Relaxed structures from a DFT study of interstitial O near the interface of amorphous Al2O3 on amorphous In3GaZn2O8

They can include metastable forms and reference structures, such as a clean host or a free molecule. Learned potentials proposed many of the starting structures, and made any amorphous part.

A periodic cell (Al52Ga10In30O159Zn20, charge -1, net moment 1 μB), relaxed in HSE06:
271
Lattice="11 0 0 0 11 0 0 0 26.1985" pbc="T T T"
O 7.528 9.437 0.237
O 0.325 10.041 0.213
In 8.208 3.53 0.367
O 5.457 7.159 0.595
In 2.548 3.678 0.66
Zn 6.974 0.233 0.756
Zn 3.594 0.257 0.773
O 9.24 5.176 0.92
O 5.959 3.171 1.101
Ga 5.669 5.262 1.056
In 9.375 9.068 1.08
In 3.414 7.42 1.159
O 1.271 7.683 1.161
O 3.798 5.183 1.435
In 0.1 5.945 1.447
O 9.13 2.218 1.642
Zn 0.015 2.279 1.637
O 3.229 9.613 1.799
O 3.234 1.951 1.893
Zn 1.277 9.687 2.009
O 5.879 0.105 2.344
O 0.999 3.883 2.257
O 9.487 7.45 2.378
O 0.816 0.681 2.633
Zn 8.422 5.745 2.61
O 8.849 10.464 2.574
In 5.325 2.062 2.709
O 6.51 5.695 2.694
O 3.861 7.158 3.243
Ga 2.322 1.483 3.5
Zn 8.776 2.686 3.461
Zn 3.958 5.083 3.494
O 0.551 6.392 3.633
Ga 10.265 10.973 3.633
O 0.215 9.343 3.732
In 4.141 9.394 3.675
O 9.318 4.488 3.878
O 7.095 1.932 3.966
O 4.716 3.457 4.029
Ga 10.188 7.642 4.118
In 7.188 10.685 4.101
O 6.059 8.932 4.165
O 3.583 0.362 4.299
In 0.58 4.279 4.293
Zn 2.263 7.027 4.438
In 6.314 6.901 4.523
O 9.95 1.491 4.579
O 1.647 2.475 4.862
O 8.465 7.147 4.944
O 2.56 5.187 5.003
O 2.883 8.685 5.279
O 8.841 10.155 5.482
In 6.133 2.949 5.571
O 6.681 5.038 5.622
Zn 1.101 9.368 5.559
In 8.771 4.974 5.901
O 6.375 0.505 6.018
O 10.816 7.901 5.955
Zn 4.318 0.654 6.086
O 10.807 4.54 6.179
O 5.188 7.053 6.337
In 8.955 1.102 6.354
Zn 1.17 1.579 6.523
O 4.368 2.557 6.606
O 7.99 2.998 6.683
In 2.714 4.307 6.823
In 8.833 8.399 6.79
O 0.912 10.701 6.9
Zn 0.148 6.304 7.099
In 3.958 8.381 7.235
Zn 5.848 5.55 7.348
O 10.505 2.299 7.398
O 9.16 6.383 7.54
O 4.307 10.423 7.644
O 2.09 2.63 7.901
O 1.981 8.06 7.944
O 7.287 8.872 8.082
In 6.456 10.822 8.05
O 4.222 4.76 8.226
O 1.349 5.332 8.223
O 8.467 0.641 8.32
Ga 0.997 9.584 8.368
In 4.106 2.531 8.721
In 7.854 2.845 8.823
O 6.059 1.784 8.857
O 6.836 4.864 8.921
O 10.23 9.206 8.899
In 0.474 3.458 9.088
Zn 8.596 5.7 9.253
O 4.606 8.162 9.327
Zn 2.046 6.763 9.43
O 9.457 3.974 9.696
O 1.776 10.002 9.94
In 3.895 10.104 9.94
In 6.635 8.312 10.038
In 9.423 0.123 10.096
O 3.468 1.154 10.122
O 10.868 1.573 10.176
In 4.957 5.196 10.162
O 6.077 10.373 10.238
O 8.535 7.269 10.45
Ga 10.214 8.105 10.429
O 1.936 3.747 10.53
Zn 1.555 0.805 10.586
O 0.506 6.881 10.73
O 8.063 1.683 10.826
O 4.783 3.26 10.764
Zn 6.049 1.514 10.889
O 3.233 6.308 10.965
O 6.072 6.531 11.239
Ga 3.166 2.797 11.632
O 9.87 9.588 11.566
In 9.321 2.975 11.804
In 1.513 5.32 11.943
O 3.728 9.591 12.07
Zn 7.91 6.386 12.168
In 4.443 7.546 12.193
O 2.155 1.395 12.355
O 10.887 4.028 12.474
O 6.228 8.639 12.639
O 5.38 1.287 12.716
O 8.055 4.536 12.656
Zn 5.489 10.401 12.828
O 3.023 4.15 12.897
O 10.076 1.442 13.311
Ga 9.922 9.014 13.326
O 8.69 7.624 13.52
Ga 0.894 1.481 13.627
In 2.439 9.451 13.656
O 0.611 8.392 13.778
O 3.442 7.533 13.98
O 0.917 5.673 14.07
Ga 5.946 2.079 14.233
Al 10.97 4.227 14.2
O 5.755 3.921 14.296
Al 7.59 4.217 14.323
Zn 3.942 4.548 14.409
O 7.75 2.422 14.522
In 7.092 8.518 14.553
O 1.351 10.969 14.582
O 6.349 10.456 14.7
O 0.96 2.903 14.788
O 9.438 9.969 14.849
Al 0.747 7.103 14.984
O 9.484 4.493 15.14
In 9.196 1.098 15.219
O 7.316 5.709 15.394
O 3.063 9.38 15.724
Al 3.651 7.642 15.835
O 4.069 5.788 15.939
O 10.215 7.273 15.899
O 5.632 7.689 15.938
O 5.279 1.593 15.951
Al 8.98 6 16.016
O 1.941 6.896 16.231
Al 6.171 0.079 16.309
O 3.026 3.544 16.331
Al 9.762 8.985 16.317
Al 1.831 10.533 16.272
Al 5.791 5.866 16.41
Al 1.252 2.66 16.547
O 8.08 8.477 16.616
O 10.41 2.073 16.719
Al 2.391 5.208 16.715
O 7.853 0.413 16.799
O 2.077 1.148 16.891
O 0.291 9.737 16.947
Al 4.557 2.881 16.974
O 0.659 4.341 17.063
O 5.743 4.199 17.25
Al 9.791 3.612 17.373
O 5.501 9.862 17.4
Al 6.542 8.294 17.486
O 8.902 5.196 17.596
O 8.054 2.913 17.826
O 3.86 7.764 17.875
O 6.623 6.433 17.973
Al 7.271 4.473 18.131
O 2.592 10.271 18.227
Al 7.924 1.256 18.342
Al 4.087 9.417 18.342
O 4.212 2.048 18.465
O 2.541 5.33 18.47
Al 2.549 1.15 18.716
Al 0.832 9.645 18.68
O 1.434 2.595 18.798
Al 2.7 6.992 18.955
Al 1.086 4.4 19.078
O 6.473 0.643 19.162
O 10.21 3.523 19.178
O 1.317 8.028 19.173
O 6.804 8.572 19.246
O 10.145 9.124 19.278
O 9.325 0.916 19.371
Al 10.885 1.878 19.526
O 0.029 5.792 19.454
O 0.779 0.232 19.564
Al 7.191 6.844 19.7
O 7.478 4.777 19.881
Al 9.421 5.075 19.933
Al 10.647 7.472 19.916
Al 5.074 1.579 19.971
O 8.904 6.844 20.036
O 4.509 9.397 20.14
Al 6.357 10.029 20.28
Al 9.464 10.386 20.262
O 3.34 0.921 20.402
O 3.404 6.816 20.563
O 1.803 4.341 20.909
O 5.905 6.429 20.877
O 5.896 2.872 20.971
O 7.951 10.235 21.058
O 0.422 1.928 21.269
Al 6.113 4.672 21.324
Al 4.793 7.801 21.313
O 5.554 0.405 21.373
Al 0.928 0.216 21.474
O 2.056 9.852 21.546
Al 3.768 10.522 21.467
O 9.815 4.661 21.616
Al 2.908 5.526 21.646
O 0.121 7.463 21.631
O 10.386 10.428 21.741
O 6.13 8.828 21.96
Al 1.333 3.126 22.094
O 4.324 4.595 22.203
Al 6.486 1.71 22.305
Al 1.671 8.18 22.396
Al 0.069 5.78 22.518
O 3.581 8.284 22.603
Al 7.518 9.602 22.643
O 8.143 2.314 22.686
O 7.148 4.874 22.835
O 1.842 6.321 22.805
O 2.722 2.437 23.01
Al 8.803 4.144 22.98
O 0.589 4.062 23.344
O 3.953 10.939 23.269
O 0.993 0.442 23.423
Al 10.4 9.986 23.427
O 6.983 0.09 23.549
Al 4.105 3.418 23.51
O 8.927 8.9 23.452
O 5.548 2.406 23.675
O 9.737 5.898 23.734
Al 2.625 0.873 23.876
O 0.714 8.826 23.864
O 4.942 6.434 24.062
Al 8.544 1.537 24.248
Al 6.488 5.769 24.237
Al 4.071 7.892 24.238
Al 5.372 10.79 24.325
Al 9.17 7.383 24.412
O 9.802 0.314 24.552
O 9.324 3.351 24.591
O 7.478 7.126 24.839
O 5.315 9.095 24.814
Al 0.055 3.801 24.984
Al 0.514 0.56 25.346
O 3.963 3.369 25.291
O 2.753 8.02 25.379
O 2.33 0.561 25.541
O 7.423 1.786 25.61
Al 5.636 2.554 25.57
O 6.542 4.636 25.585
Al 0.961 8.393 25.636
O 5.144 0.744 25.802
O 10.201 7.787 25.764
Al 6.464 8.204 25.833
O 0.433 2.274 25.861
O 1.006 4.892 25.985

A periodic cell (Al52Ga10In30O159Zn20, charge -2), relaxed in HSE06:
271
Lattice="11 0 0 0 11 0 0 0 26.1985" pbc="T T T"
O 7.539 9.449 0.227
O 0.326 10.048 0.196
In 8.196 3.534 0.383
O 5.46 7.171 0.571
In 2.558 3.696 0.661
Zn 7.003 0.237 0.804
Zn 3.598 0.276 0.779
O 9.251 5.176 0.905
O 5.968 3.172 1.095
Ga 5.677 5.28 1.053
O 1.276 7.696 1.138
In 9.377 9.063 1.09
In 3.419 7.435 1.151
O 3.811 5.195 1.426
In 0.106 5.958 1.438
O 9.122 2.216 1.647
Zn 0.006 2.31 1.628
O 3.238 9.622 1.786
O 3.237 1.971 1.889
Zn 1.289 9.694 1.996
O 1.002 3.906 2.23
O 5.863 0.107 2.354
O 9.498 7.444 2.374
O 0.815 0.7 2.588
Zn 8.439 5.732 2.616
O 8.84 10.464 2.572
In 5.334 2.068 2.719
O 6.526 5.713 2.681
O 3.875 7.177 3.217
Ga 2.309 1.494 3.491
Zn 8.785 2.676 3.489
Zn 4.005 5.104 3.505
O 0.58 6.422 3.598
Ga 10.276 10.998 3.591
O 0.216 9.363 3.7
In 4.18 9.41 3.662
O 9.33 4.48 3.868
O 7.102 1.918 3.963
O 4.766 3.479 4.027
Ga 10.203 7.644 4.125
O 6.098 8.929 4.138
In 7.202 10.71 4.184
O 3.538 0.351 4.287
In 0.613 4.308 4.272
Zn 2.287 7.037 4.423
In 6.363 6.907 4.542
O 9.96 1.48 4.567
O 1.637 2.492 4.844
O 8.491 7.164 4.947
O 2.603 5.206 4.99
O 2.916 8.684 5.267
Zn 1.135 9.387 5.511
In 6.168 2.913 5.593
O 6.729 5.029 5.626
O 8.825 10.198 5.572
In 8.819 4.957 5.922
O 10.829 7.952 5.941
O 6.245 0.472 5.988
Zn 4.24 0.666 6.091
O 10.869 4.719 6.107
O 5.198 7.05 6.326
In 9.195 1.113 6.484
Zn 1.145 1.624 6.551
O 4.385 2.568 6.592
O 8.029 2.963 6.687
In 2.679 4.368 6.841
In 8.849 8.42 6.821
O 0.981 10.688 6.865
Zn 0.179 6.377 7.118
In 3.955 8.366 7.237
Zn 5.859 5.536 7.33
O 10.582 2.145 7.551
O 9.173 6.405 7.556
O 4.266 10.414 7.67
O 2.143 2.664 7.889
O 1.973 8.038 7.944
In 6.429 10.817 8.014
O 7.241 8.851 8.07
O 4.221 4.793 8.214
O 1.323 5.332 8.255
Ga 0.992 9.58 8.332
O 8.398 0.582 8.363
In 4.104 2.537 8.701
In 7.859 2.82 8.821
O 6.04 1.778 8.851
O 6.832 4.855 8.915
O 10.224 9.182 8.87
In 0.42 3.368 9.029
Zn 8.594 5.689 9.248
O 4.576 8.144 9.338
Zn 2.032 6.75 9.445
O 9.432 3.966 9.72
O 1.744 10.014 9.917
In 3.866 10.116 9.921
In 6.612 8.306 10.022
In 9.385 0.132 10.117
O 3.423 1.173 10.128
In 4.957 5.197 10.145
O 6.036 10.361 10.259
O 10.791 1.579 10.431
Ga 10.2 8.097 10.413
O 1.847 3.696 10.534
O 8.518 7.262 10.453
Zn 1.507 0.787 10.624
O 4.757 3.264 10.751
O 0.499 6.891 10.759
Zn 6.027 1.535 10.882
O 8.019 1.696 10.853
O 3.215 6.275 10.975
O 6.062 6.525 11.243
Ga 3.13 2.768 11.594
O 9.851 9.569 11.565
In 9.366 2.942 11.786
In 1.477 5.282 11.932
O 3.701 9.575 12.052
Zn 7.905 6.362 12.165
In 4.418 7.535 12.177
O 2.164 1.359 12.388
O 10.846 4.062 12.543
O 5.364 1.274 12.714
O 8.068 4.528 12.702
O 6.2 8.623 12.655
Zn 5.489 10.391 12.765
O 2.993 4.115 12.879
Ga 9.916 8.989 13.321
O 10.073 1.445 13.365
O 8.678 7.606 13.53
Ga 0.894 1.468 13.645
In 2.433 9.448 13.652
O 0.606 8.374 13.789
O 3.433 7.534 13.98
O 0.954 5.642 14.134
Ga 5.933 2.038 14.238
O 5.719 3.887 14.306
Al 7.534 4.187 14.33
Al 10.981 4.214 14.263
Zn 3.903 4.512 14.395
In 7.087 8.53 14.544
O 7.728 2.409 14.563
O 1.337 10.945 14.594
O 6.357 10.47 14.695
O 0.973 2.879 14.818
O 9.428 9.948 14.849
Al 0.757 7.094 15.001
In 9.198 1.089 15.24
O 9.532 4.444 15.289
O 7.32 5.663 15.42
O 3.077 9.379 15.728
Al 3.653 7.638 15.825
O 4.062 5.778 15.919
O 10.219 7.258 15.911
O 5.636 7.674 15.931
O 5.274 1.576 15.968
Al 8.97 6.003 16.054
Al 6.178 0.07 16.311
O 3.03 3.537 16.34
O 1.949 6.913 16.257
Al 9.762 8.971 16.312
Al 1.836 10.52 16.272
Al 5.778 5.852 16.41
Al 1.264 2.647 16.578
O 8.084 8.444 16.619
Al 2.393 5.208 16.707
O 7.861 0.396 16.811
O 10.423 2.055 16.756
O 2.094 1.131 16.894
O 0.292 9.726 16.946
Al 4.554 2.87 16.98
O 0.676 4.347 17.064
Al 9.79 3.639 17.303
O 5.729 4.195 17.263
O 5.509 9.85 17.398
Al 6.539 8.279 17.482
O 8.897 5.22 17.651
O 8.05 2.92 17.799
O 3.876 7.755 17.877
O 6.608 6.427 17.975
Al 7.263 4.471 18.134
O 2.596 10.258 18.235
Al 7.924 1.268 18.337
Al 4.093 9.409 18.337
O 4.209 2.04 18.474
O 2.549 5.328 18.465
Al 2.549 1.138 18.719
Al 0.834 9.642 18.678
O 1.442 2.596 18.773
Al 2.7 6.99 18.945
O 10.215 3.531 19.144
Al 1.082 4.403 19.058
O 6.474 0.648 19.158
O 1.318 8.027 19.171
O 6.805 8.568 19.242
O 10.145 9.129 19.28
O 9.32 0.924 19.37
O 0.036 5.8 19.447
O 0.781 0.239 19.543
Al 10.881 1.887 19.489
Al 7.188 6.84 19.698
O 7.466 4.771 19.884
Al 9.421 5.075 19.893
Al 10.644 7.474 19.911
Al 5.072 1.575 19.976
O 8.902 6.845 20.028
O 4.511 9.396 20.135
Al 6.356 10.027 20.275
Al 9.462 10.394 20.257
O 3.33 0.918 20.41
O 3.404 6.819 20.557
O 1.803 4.341 20.897
O 5.903 6.427 20.875
O 5.896 2.865 20.976
O 7.95 10.239 21.053
O 0.424 1.937 21.242
Al 6.113 4.668 21.321
Al 4.795 7.799 21.309
O 5.55 0.399 21.367
Al 0.933 0.227 21.455
O 2.048 9.851 21.532
Al 3.765 10.513 21.469
O 9.808 4.668 21.591
Al 2.908 5.524 21.634
O 0.115 7.47 21.625
O 10.389 10.443 21.731
O 6.136 8.824 21.951
Al 1.328 3.129 22.082
O 4.323 4.594 22.194
Al 6.49 1.7 22.31
Al 1.667 8.185 22.386
Al 0.064 5.783 22.497
O 3.582 8.3 22.592
Al 7.516 9.609 22.64
O 8.146 2.319 22.681
O 7.147 4.878 22.832
O 1.84 6.324 22.788
O 2.718 2.447 23.006
Al 8.805 4.156 22.965
O 0.577 4.067 23.328
O 3.949 10.945 23.267
O 0.995 0.45 23.409
O 8.932 8.917 23.443
Al 10.406 10.005 23.418
O 6.97 0.096 23.533
Al 4.108 3.421 23.506
O 5.547 2.405 23.672
O 9.733 5.909 23.714
Al 2.623 0.884 23.872
O 0.713 8.835 23.852
O 4.947 6.446 24.031
Al 6.49 5.78 24.232
Al 4.077 7.903 24.227
Al 8.563 1.572 24.254
Al 5.37 10.802 24.327
Al 9.174 7.396 24.399
O 9.807 0.333 24.542
O 9.321 3.367 24.582
O 7.48 7.142 24.822
O 5.322 9.104 24.801
Al 0.053 3.817 24.977
Al 0.514 0.573 25.349
O 3.968 3.376 25.285
O 2.757 8.031 25.361
O 2.329 0.578 25.538
O 7.428 1.79 25.607
Al 5.637 2.549 25.572
O 6.545 4.656 25.584
Al 0.963 8.404 25.624
O 5.142 0.752 25.8
O 0.422 2.288 25.849
O 10.201 7.795 25.753
Al 6.472 8.22 25.824
O 1.016 4.907 25.965

A periodic cell (Al52Ga10In30O158Zn20), relaxed in r2SCAN:
270
Lattice="11 0 0 0 11 0 0 0 26.1985" pbc="T T T"
O 7.517 9.491 0.23
O 0.289 10.08 0.192
In 8.186 3.533 0.359
O 5.493 7.173 0.629
In 2.524 3.674 0.707
Zn 3.599 0.262 0.757
Zn 6.92 0.271 0.801
O 9.079 5.218 1.039
Ga 5.679 5.262 0.956
O 5.909 3.199 1.143
In 3.399 7.432 1.132
In 9.371 9.181 1.089
O 1.268 7.783 1.158
O 3.808 5.222 1.349
In 10.896 6.198 1.314
Zn 10.971 2.181 1.636
O 9.106 2.266 1.672
O 3.257 9.61 1.741
O 3.309 1.946 1.835
Zn 1.306 9.762 1.992
O 5.839 0.151 2.397
O 9.366 7.513 2.396
O 1.236 3.412 2.516
O 8.816 10.572 2.563
O 0.814 0.647 2.671
O 6.397 5.633 2.746
Zn 8.34 5.743 2.749
In 5.207 2.138 2.812
O 3.787 7.152 3.242
Zn 4.379 5.296 3.322
Ga 2.215 1.712 3.401
Zn 8.758 2.746 3.473
O 0.514 6.3 3.499
O 0.191 9.323 3.626
In 4.159 9.502 3.62
Ga 10.219 10.962 3.713
O 7.018 2.09 3.922
O 9.346 4.526 4.052
Ga 10.214 7.636 4.073
In 7.197 10.713 4.07
O 3.562 0.512 4.215
O 6.055 8.956 4.196
O 4.447 3.67 4.256
In 0.481 4.245 4.346
Zn 2.247 6.949 4.414
O 10.008 1.604 4.534
In 6.391 6.966 4.641
O 1.791 2.596 5.002
O 8.526 7.125 5.026
O 2.87 8.724 5.205
Zn 1.126 9.486 5.389
O 8.992 10.227 5.379
In 6.205 2.935 5.634
O 6.74 5.03 5.657
O 1.809 5.509 5.719
O 10.907 7.978 5.835
Zn 4.336 0.512 5.998
O 6.422 0.501 5.956
In 8.796 4.969 6.085
In 3.107 3.946 6.22
O 5.02 6.894 6.243
In 9.064 1.14 6.349
O 10.694 3.885 6.508
Zn 1.275 1.541 6.569
O 4.463 2.37 6.616
O 8.001 2.969 6.745
In 9.022 8.407 6.812
O 0.902 10.7 6.865
Zn 0.599 6.514 7.003
In 3.859 8.304 7.121
O 10.586 2.555 7.162
Zn 5.818 5.53 7.349
O 9.639 6.295 7.558
O 4.326 10.337 7.579
O 2.107 2.77 7.824
O 1.824 7.84 7.89
O 7.255 8.725 7.851
In 6.504 10.765 7.967
O 4.187 4.68 8.113
O 8.485 0.629 8.289
Ga 0.94 9.515 8.273
In 4.034 2.536 8.724
O 10.186 9.117 8.785
O 5.993 1.699 8.907
In 7.782 2.812 8.861
O 6.924 4.894 8.864
In 0.445 3.082 9.171
Zn 8.783 5.594 9.2
O 4.439 8.035 9.216
O 9.502 3.819 9.72
Zn 2.32 7.529 9.834
In 6.625 8.114 9.786
O 0 1.165 9.917
O 1.892 9.655 9.851
In 4.05 10.1 9.873
In 9.285 0.052 10.143
O 3.388 1.075 10.072
In 4.846 5.228 10.076
O 6.2 10.172 10.106
O 1.925 3.771 10.428
O 8.567 7.171 10.358
Ga 10.208 8.044 10.358
O 0.58 6.894 10.632
Zn 1.589 0.439 10.65
O 4.709 3.269 10.743
Zn 5.989 1.618 10.918
O 8.009 1.664 10.853
O 3.246 6.341 11.079
O 6.062 6.529 11.149
O 9.923 9.522 11.518
Ga 3.079 2.762 11.598
In 9.167 2.997 11.917
In 1.475 5.325 11.871
O 3.776 9.563 12.019
Zn 7.882 6.438 12.122
O 2.07 1.339 12.29
In 4.54 7.509 12.305
O 10.857 3.989 12.41
O 7.932 4.575 12.606
O 5.327 1.251 12.69
O 6.277 8.6 12.718
Zn 5.535 10.366 12.839
O 2.934 4.086 12.88
O 10.014 1.387 13.255
Ga 9.941 8.977 13.298
O 8.727 7.575 13.495
Ga 0.83 1.452 13.596
In 2.474 9.472 13.642
O 0.64 8.396 13.749
O 0.908 5.675 14.018
O 3.424 7.541 14.009
Al 10.955 4.236 14.139
Ga 5.902 2.071 14.208
O 5.691 3.916 14.272
Al 7.525 4.249 14.293
O 7.723 2.435 14.429
Zn 3.865 4.532 14.388
In 7.158 8.527 14.598
O 1.335 10.972 14.569
O 0.916 2.89 14.733
O 6.365 10.486 14.691
O 9.413 9.933 14.823
O 9.438 4.519 15.01
Al 0.751 7.102 14.953
In 9.141 1.081 15.198
O 7.279 5.732 15.364
O 3.065 9.403 15.728
O 5.25 1.6 15.933
O 4.048 5.789 15.924
O 10.21 7.269 15.867
Al 3.641 7.654 15.856
Al 8.975 5.985 15.951
O 5.619 7.706 15.956
O 1.919 6.901 16.226
Al 6.141 0.088 16.305
O 2.995 3.546 16.291
Al 9.769 8.976 16.317
Al 1.819 10.545 16.268
Al 5.768 5.882 16.404
Al 1.214 2.663 16.49
O 8.081 8.491 16.638
O 10.374 2.08 16.684
Al 2.366 5.211 16.707
O 7.828 0.42 16.793
O 2.038 1.166 16.888
O 0.282 9.746 16.942
Al 4.533 2.897 16.954
O 0.632 4.331 17.045
O 5.729 4.207 17.232
Al 9.769 3.598 17.402
O 5.485 9.873 17.405
O 8.882 5.181 17.527
Al 6.531 8.303 17.496
O 8.029 2.91 17.831
O 3.84 7.771 17.876
O 6.616 6.436 17.976
Al 7.259 4.484 18.119
O 2.574 10.286 18.225
Al 7.904 1.255 18.345
Al 4.068 9.428 18.345
O 4.189 2.062 18.448
O 2.526 5.325 18.465
Al 2.525 1.166 18.714
Al 0.819 9.651 18.681
O 1.413 2.604 18.836
Al 2.686 6.989 18.958
Al 1.081 4.399 19.097
O 6.451 0.642 19.162
O 10.177 3.521 19.197
O 1.305 8.03 19.171
O 6.806 8.585 19.253
O 10.127 9.12 19.271
O 9.306 0.915 19.374
O 0.009 5.786 19.452
O 0.762 0.238 19.574
Al 10.865 1.882 19.554
Al 7.189 6.853 19.701
O 7.482 4.779 19.878
Al 10.639 7.471 19.919
Al 5.051 1.589 19.957
Al 9.412 5.069 19.981
O 8.897 6.843 20.067
O 4.501 9.402 20.142
Al 6.348 10.041 20.285
Al 9.445 10.38 20.26
O 3.331 0.925 20.396
O 3.386 6.818 20.566
O 1.775 4.356 20.935
O 5.892 6.438 20.867
O 5.877 2.887 20.95
O 7.938 10.241 21.073
O 0.389 1.936 21.298
Al 6.098 4.683 21.308
Al 4.781 7.808 21.306
O 5.544 0.415 21.382
Al 0.912 0.222 21.478
Al 3.757 10.528 21.473
O 0.125 7.457 21.634
O 2.044 9.859 21.551
O 9.826 4.647 21.659
Al 2.898 5.534 21.663
O 10.374 10.419 21.737
O 6.119 8.826 21.978
Al 1.312 3.132 22.122
O 4.319 4.604 22.205
Al 6.453 1.74 22.286
Al 1.666 8.187 22.401
Al 0.078 5.785 22.558
O 3.577 8.295 22.597
O 8.119 2.306 22.691
Al 7.513 9.592 22.654
O 7.15 4.881 22.811
O 1.849 6.333 22.839
O 2.718 2.424 22.993
Al 8.777 4.096 22.985
O 3.948 10.933 23.278
O 0.977 0.443 23.43
O 0.623 4.073 23.409
Al 10.385 9.995 23.423
Al 4.084 3.424 23.512
O 8.922 8.897 23.474
O 7.003 0.094 23.579
O 5.531 2.411 23.675
O 9.771 5.916 23.784
Al 2.62 0.873 23.88
O 0.689 8.83 23.869
O 4.936 6.434 24.077
Al 8.443 1.448 24.242
Al 6.49 5.775 24.209
Al 4.075 7.902 24.226
Al 5.369 10.79 24.336
Al 9.171 7.39 24.437
O 9.773 0.313 24.546
O 9.293 3.372 24.611
O 5.321 9.093 24.817
O 7.478 7.118 24.858
Al 0.015 3.803 25.022
Al 0.492 0.581 25.324
O 3.923 3.375 25.291
O 2.746 8.034 25.355
O 2.311 0.563 25.546
O 6.513 4.594 25.527
O 7.389 1.788 25.639
Al 5.599 2.569 25.588
Al 0.973 8.452 25.632
O 5.131 0.752 25.802
O 10.203 7.761 25.824
Al 6.478 8.222 25.847
O 0.406 2.272 25.876
O 0.873 4.858 26.167
